Within RPBE//rev-vdW-DF2, the reaction MoO2(acac)2* → MoO(acac)2* + O* on Mo(321) precovered with 5.4 CO per nm² (1.67 nm² cell, acac: acetylacetonate) (remark: the surface itself rearranges; the layer rearranges into a higher form than its reference, and a lower one may exist; the clean surface was searched harder than the layer; it binds differently on the clean surface) is found to have a coverage-induced shift of the transition-state energy from its clean-surface value, both relative to the gas phase of 2.14 eV.
the reaction Ru(EtCp)(dmpd)* → Ru(EtCp)* + dmpd* on Ru(10-15) precovered with 5.9 O per nm² (1.69 nm² cell, dmpd: 2,4-dimethylpentadienyl) was studied in RPBE//rev-vdW-DF2 (remark: the barrier may be far too high, as the path may not begin at the reactant's lowest pose; the layer rearranges into a higher form than its reference, and a lower one may exist; the search may have missed a lower arrangement of the layer; the clean surface was searched harder than the layer), where its coverage-induced shift of the transition-state energy from its clean-surface value, both relative to the gas phase equals 1.83 eV.